Computed values

GFN1-xTB (tight binding) gives monoclinic B6N5P [#8] (biaxial ε∥ = +2.4%, (001) plane) a hole effective mass (harmonic mean over directions) of 0.612 m₀, an energy difference ΔE with respect to the unstrained lattice of 17.51 meV atom⁻¹ and an average in-plane normal stress (+ tensile, − compressive) of 16.22 GPa.

r²SCAN+rVV10 predicts that orthorhombic Sr2BiNbO6 [#38] has a hole effective mass (harmonic mean over directions) of 1.288 m₀.